Calculated properties

## the reaction CH3OH* → CH3* + OH* on Rh(211) precovered with 1.7 hfac per nm², 1.78 nm² cell, hfac: hexafluoroacetylacetonate
r²SCAN+rVV10//rev-vdW-DF2 results
remark: not checked against measurements; the layer has a lower arrangement that the search missed; the search may have missed a lower arrangement of the layer; the slab's lower magnetic state isn't used
surface reaction energy ΔE, each adsorbate in its own cell: -0.68 eV

## NH₃* + I* → NH₂* + HI* on Al/Cu-terminated θ-CuAl₂(101)
harmonic transition-state theory on rev-vdW-DF2 results
remark: this method missed its lab check on barriers; only an estimate, as no saddle converged
log10(kf/s⁻¹) at 200 °C, per site at unit coverages: -2.9
log10(kf/s⁻¹) at 300 °C, per site at unit coverages: -0.2
log10(kf/s⁻¹) at 400 °C, per site at unit coverages: 1.7
log10 of the site-normalized backward rate constant in s⁻¹ at unit coverages, 300 °C: 10.1

## zinc-blende GaAs in F-43m, interstitial P, charge +1
PBEsol (partly with r²SCAN force constants) + T-matrix results
remark: not checked against measurements; the defect's scattering is probably a little low; a charged defect's resonance can depend on the cell's size; from a small supercell, whose images affect the defect strongly
lowest-lying phonon scattering resonance frequency, phase-shift derived, sharp or broad: 1.2 THz

## the aqueous cleavage of the Si-N bond of SiF2-NH in the ring SiF2NH(SiH2NH)2 (a cluster model of silicon nitride) by water (helped by H3PO4), 3 further explicit waters, etchant at 1 mol/L, associative path
ωB97M-V/C-PCM//B3LYP-D4 results
remark: this method missed its lab check
relative Gibbs energy of adduct IM7 at 25 °C (separated reactants = 0): 26.9 kJ mol⁻¹
Gibbs free energy of TS7 relative to separated reactants (Si–N cleavage, 25 °C): 43.9 kJ mol⁻¹
G(product complex) − G(separated reactants) at 25 °C: -25.4 kJ mol⁻¹

## the reaction Ti(C6H6)2* → Ti(C6H6)* + C6H6* on Si-terminated C54-TiSi2(111) precovered with 8.8 Cl per nm², 1.82 nm² cell
harmonic transition-state theory on RPBE//rev-vdW-DF2 results
remark: the layer has a lower arrangement that the search missed; the barrier may be far too high, as the path may not begin at the reactant's lowest pose; the surface itself rearranges; the layer rearranges into a higher form than its reference, and a lower one may exist; may include a further rebuilding of the surface; any barrier to entering the layer is left out; DFT didn't follow the whole path; may be too fast, as any rise to the separated fragments isn't counted
log10 γ (reaction probability per gas-phase collision with the surface, no blocking by the layer, 300 °C): -9.4

## indium phosphide (InP), Au_In, charge +1, spin 3/2, about Td symmetry, nucleus: P with 4 In at 2.56 Å, 10.54 Å from the atom with the most spin, mean of 12 alike
r²SCAN on HSE06 geometries results
remark: the ground state is unsure; the isotropic part lacks core polarization
isotropic ³¹P hyperfine coupling constant: 3.27 MHz
axial hyperfine parameter b of phosphorus-31 (with A∥ = a + 2b): 0.94 MHz

## diffusion of the pair of substitutional Si and a vacancy on Al sites along the coincidence interface of Al3Sc(111) with Ti-terminated TiN(111), coincidence-site match of 1:4 surface cells, θ = 0°, TiN strain -3.4%, -3.4%
RPBE results
remark: the same calculation in r2SCAN missed its lab check; an idealized interface
defect segregation energy with respect to bulk Al₃Sc (negative = bound): -0.24 eV

## a single Pb adatom on Au(111)
transition-state theory on r²SCAN+rVV10 results
remark: this method missed its lab check on barriers; only a scale, as the barrier is under 3 kT
k_hop per path along the easiest direction (T = 250 °C): 1.2e+11 s⁻¹
k_hop per path along the easiest direction (T = 400 °C): 2e+11 s⁻¹

## interstitial H near the interface of pseudomorphic Al0.25Ga0.75As on GaAs(001), 5.6 Å into the Al0.25Ga0.75As from interface 1, bonded to 1 As + 1 Ga at charge +1, bonded to 1 Al at charge -1
TASK results
remark: one site in one model; its depth differs with its charge; the same calculation in HSE06 missed its lab check
effective electron correlation energy, U_eff, of the defect in charge state 0: -1.08 eV

## MeCp adsorbed on Hf/N-terminated HfN(100)
r²SCAN+rVV10//rev-vdW-DF2 results
remark: the same calculation in rev-vdW-DF2 missed its lab check
E_f (vs. CH₄(g), H₂(g)): 5.04 eV

## Pca2_1 Hf₀.₅Zr₀.₅O₂:(Al,Gd) with 3.12% Al and 3.12% Gd on the cation sublattice and 1.56% charge-compensating V_O on the O sublattice, cell relaxed to zero stress, single Hf₁₅Zr₁₅AlGdO₆₃ SQS, all units switched together via the tetragonal structure
r²SCAN+rVV10 results
mean anion displacement relative to the cations: 0.518 Å
average effective charge carried by an anion during switching: -1.95 e

## amorphous CaMgSi₂O₆ network, reaction Ca-O + NH3 → Ca-NH2 + H-O of one molecule with one Ca-O bond, single typical site, bond length 2.41 Å, first shell of target Ca: 7 O, of leaving O: 1 Si and 3 Ca, angles to the bond at O: 98°, 101°, 161°
transition-state theory on r²SCAN+rVV10 results
remark: not checked against measurements; a learned potential made the glass; other bonds change too; the attacked bond doesn't fully break; no tunnelling or back reaction
base-10 logarithm of the ZPE-inclusive rate prefactor in s⁻¹ at 25 °C: 13.7
base-10 logarithm of the ZPE-inclusive rate prefactor in s⁻¹ at 400 °C: 13.3
base-10 logarithm of the ZPE-inclusive rate prefactor in s⁻¹ at 900 °C: 13.3

## gaseous Co(vtms)(CO)(NO), name: carbonyl(nitrosyl)(vinyltrimethylsilane)cobalt
ωB97M-V//ωB97X-D3(BJ) results
remark: spin-contaminated
Co 3d contribution to the orbital from which the electron is removed in vertical ionisation: 89 %
Co 4s contribution to the orbital from which the electron is removed in vertical ionisation: 7 %
root-mean-square (RMS) radius of the orbital from which the electron is removed in vertical ionization: 0.9 Å

## silicon (Si), C_Si–S_Si center, total magnetic moment 1 μB for q = +1 and 0 μB for q = 0
DD-r²SCAN results
remark: such values missed their lab check
relaxation energy in charge state +1, from the equilibrium geometry of charge state 0: 0.11 eV
Huang–Rhys factor S for relaxation in charge state +1 from the geometry of charge state 0: 2.9
1D effective phonon energy ħΩ, charge +1, +1/0 CCD: 36 meV
relaxation energy in charge state 0, from the equilibrium geometry of charge state +1: 0.11 eV
Huang–Rhys factor S for relaxation in charge state 0 from the geometry of charge state +1: 2.9
1D effective phonon energy ħΩ, charge 0, +1/0 CCD: 39 meV

## Ta(CH₃O)₄(NH₂)_ad on N-term. ε-TaN(101̄1)
optB88-vdW//rev-vdW-DF2 results
remark: the same calculation in rev-vdW-DF2 missed its lab check; a bond is so stretched that an adsorbate may be little more than its pieces; some starts fell apart, so it may be short-lived
ΔE_form, energy zero set by solid Ta and CH₄, H₂O, NH₃ and H₂ gases: -4.02 eV

## amorphous InGaZnO₄ with a low mass density of 5.24 g cm⁻³, O vacancy holding one H (charge 0; as H on metal; the missing O was bonded to 2 Ga and 1 Zn; nearest metals Ga at 1.7 Å, Zn at 2.0 Å, Ga at 2.3 Å, Zn at 3.0 Å and Zn at 3.4 Å)
LAK on r²SCAN geometries results
remark: not checked against measurements; a learned potential made the glass; it may ionize in a larger cell; this form is never the stable one in HSE06
standard deviation σ of the entire In, Ga and H hyperfine pattern in ESR: 155.2 mT
standard deviation σ of the entire In, Ga and H hyperfine pattern in ESR after removing the nucleus with the largest contribution: 41.6 mT
PR_spin (fraction of cell, ≈170 atoms): 0.051

## Pt_Ni in a-Ni₆₀Nb₄₀, sample mean, one value per site
DFT-r2SCAN results
remark: a learned potential made the glass
QB(Pt): -1.36 e
atomic volume of Pt from Bader analysis: 19.7 Å³
magnetic moment of the platinum atom, m(Pt): 0 Bohr magnetons
minimum interatomic distance to Pt: 2.45 Å

## transition state of the gas-phase protolysis WH2Cp2 + CH3SH → WH2(CH3S)Cp + CpH, on the singlet surface
ωB97X-D3(BJ) results
r_W–C (breaking bond): 2.12 Å
Mayer bond order (MBO) of the W–C bond being broken: 2.17
r_H–S (breaking bond): 1.59 Å
Mayer bond order (MBO) of the H–S bond being broken: 0.49
length of the developing tungsten–sulfur bond: 2.43 Å
Mayer bond index for the forming W-S bond: 0.81

## gas-phase dissociative ionization e⁻ + SeCl(OtBu) → Se(OtBu) + Cl⁺ + 2 e⁻
CCSD(T)//ωB97X-D3(BJ) results
remark: not checked against measurements
thermochemical threshold at 0 K: 15.51 eV

## the gas-phase oxidative addition NiCl2 + N2H4 → Ni(NH2)2Cl2
transition-state theory with Eckart tunneling on ωB97M-V//ωB97X-D3(BJ) results
remark: this method missed its lab check on rates; spin-contaminated; needs a change of spin, so may be far slower; may be far slower at low pressure; the pair may be trapped as a complex
log10 of the per-collision reaction efficiency for the triplet channel at 100 °C in the high-pressure limit: -16.9
log10 of the per-collision reaction efficiency for the triplet channel at 200 °C in the high-pressure limit: -14.0
log10 of the per-collision reaction efficiency for the triplet channel at 300 °C in the high-pressure limit: -12.1
log10 of the per-collision reaction efficiency for the triplet channel at 400 °C in the high-pressure limit: -10.7

## CH₂CH₂I* on Ir(111) bearing 2.5 pre-adsorbed N,N′-dimethylacetamidinate (Me-amd) ligands per nm², 1.61 nm² cell, Me-amd: N,N'-dimethylacetamidinate
RPBE//rev-vdW-DF2 results
remark: the same calculation in rev-vdW-DF2 missed its lab check on clean surfaces; the clean surface's cell may differ in width
change in adsorption energy relative to the clean surface (positive = weaker binding): 0.53 eV

## monoclinic zirconia, As_O, O site, CN = 4 (Zr), d_avg = 2.21 Å, M = 0 μB (q = +5), 1 μB (q = +4), metastable at q = +5
DFT-HSE06 results
remark: it has rearranged away from the named sites; one charge is never the lowest (negative U); an unsure charge correction; the carrier changes its orbital on the way; one vibration describes it poorly; the host also self-traps holes; such barriers missed their lab check, and real ones can be far lower
classical hole trapping barrier from configuration-coordinate potential energy curves, defect charge +4 before capture: 0.02 eV
non-radiative hole-capture barrier by Marcus theory, starting from charge state +4: 0.01 eV

## Pt(MeCp)Me3 adsorbed on bare Ru(0001), coverage 0.99 per nm², intact
rev-vdW-DF2 results
remark: the same calculation in r2SCAN+rVV10 missed its lab check; partly dissociated, with a bond stretched by over 18%; at best metastable, as a reacted form is lower in r2SCAN+rVV10
adsorption energy E_ads (negative = exothermic): -2.20 eV

## amorphous indium gallium zinc oxide with an atomic ratio of In:Ga:Zn = 2:1:3, Ga atom (bonded to 4 O at 1.81 to 1.84 Å), quenched structure 3, no defects
LAK on r²SCAN geometries results
remark: such values missed their lab check; a learned potential made the glass
gallium-71 quadrupolar coupling C_Q: 9.4 MHz